Calculated properties

* (-111)-oriented monoclinic HfO₂ after surface hydroxylation (2.3 × 10¹⁴ terminal and 2.3 × 10¹⁴ bridging OH groups/cm²), surface O atom (bonded to H and Hf, and to Al of the adsorbate; accepting an H bond from O; level with the adsorbate-free surface's top heavy atom) beside intact adsorbed AlMe3, adsorbed at a surface density of 0.76 × 10¹⁴ per cm²: r2SCAN ΔSCF on r2SCAN+rVV10 geometries (remark: its lab check passed, but had no case like this) O 1s core ionization energy (relative to the vacuum level of the surface with no adsorbate, calibrated using one experimental peak) 537.36 eV, ΔE_B(O 1s) relative to the substrate line 2.15 eV, initial-state term of ΔE_B(O 1s) relative to the substrate line 0.86 eV, final-state contribution to the O 1s core-level shift relative to the substrate peak 1.29 eV
* amorphous Ta2O5 between TiN(001) electrodes, O atom (bonded to 1 Ta at 1.85 Å and 1 Ti at 1.93 Å with an angle of 107°; 2.0 Å into the amorphous Ta2O5 from the electrode's outer plane) in a stack: LAK ΔSCF on r2SCAN geometries (remark: atoms' shifts narrowly missed their lab check; one small model of the interface; the oxide's binding energies are probably too high) E_B(O 1s) relative to E_F, calibrated to one measured peak 530.09 eV
* (0001)-oriented wurtzite-phase ZnO, surface-hydroxylated to 5.6 bridging OH groups/nm², O atom (bonded to H and C, and to Zn of the surface; donating an H bond to O) of intact adsorbed acetic acid, adsorbed at a surface density of 0.92 × 10¹⁴ per cm²: r2SCAN ΔSCF on r2SCAN+rVV10 geometries (remark: the slab has an unscreened polarization field; the slab's own field lowers the top's lines by roughly 0.2 eV against the substrate's; at best metastable, as a reacted form is lower; a bond of the surface opens) O 1s core ionization energy (relative to the vacuum level of the surface with no adsorbate, calibrated using one experimental peak) 535.43 eV, ΔE_B(O 1s) relative to the substrate line 2.15 eV, initial-state term of ΔE_B(O 1s) relative to the substrate line 0.93 eV
* clean TiN(100) surface, O atom (bonded to H and C, and to Ti of the surface) of intact adsorbed tBuCOOH, adsorbed at a surface density of 0.86 × 10¹⁴ per cm²: PBEsol ΔSCF on r2SCAN+rVV10 geometries (remark: its lab check passed, but had no case like this; at best metastable, as a reacted form is lower) E_B(O 1s) (E_F = 0, calibrated to one experimental line) 533.11 eV
* bare Ru(0001), O atom (bonded to 3 Ru of the surface) of the adsorbed product of the step RuO4 → RuO3* + O*, coverage 0.99 per nm²: r2SCAN ΔSCF on r2SCAN+rVV10 geometries (remark: its lab check passed, but had no case like this; the product may have lower forms) E_B(O 1s) (E_F = 0, calibrated to one experimental line) 530.27 eV
* α-cristobalite SiO2(101) with 4.9 single silanols per nm², surface O atom (bonded to Si, and to Mo of the adsorbate; 0.4 Å below the adsorbate-free surface's top heavy atom) beside the adsorbed product of the step O-MoCl4* + AlHMe2 → O-MoHCl3* + AlMe2Cl (earlier: MoCl5 binds at O-H and loses Cl as HCl), coverage 0.61 per nm²: HSE06 ΔSCF on r2SCAN+rVV10 geometries (remark: its lab check passed, but had no case like this; the product may have lower forms) O 1s core ionization energy (relative to the vacuum level of the surface with no adsorbate, calibrated using one experimental peak) 538.56 eV, ΔE_B(O 1s) relative to the substrate line 0.61 eV
* clean NiAl(110) surface, O atom (in C5MoO5; bonded to C; one of 5 alike) of reacted Mo(CO)6 (split into C5MoO5 (on Al and Ni) and CO (on Ni)), adsorbed at a surface density of 1.08 × 10¹⁴ per cm²: r2SCAN ΔSCF on r2SCAN+rVV10 geometries (remark: its lab check passed, but had no case like this; other products may be lower) E_B(O 1s) (E_F = 0, calibrated to one experimental line) 532.48 eV
* Mo(110)-(2×1)-O (θ = 1/2, 3-fold hollow sites), O atom (in C2H5O; bonded to C, and to 3 Mo of the surface) of reacted SiMe3(OEt) (split into C3H9Si (on O) and C2H5O (on Mo)), adsorbed at a surface density of 0.89 × 10¹⁴ per cm²: r2SCAN ΔSCF on r2SCAN+rVV10 geometries (remark: its lab check passed, but had no case like this; other products may be lower) E_B(O 1s) (E_F = 0, calibrated to one experimental line) 531.93 eV